[r2SCAN] Sc2O2S [P63/mmc], Ti substituting for Sc, 25% Ti: total magnetization of the cell = 1 μB, largest on-site spin moment = 0.694 μB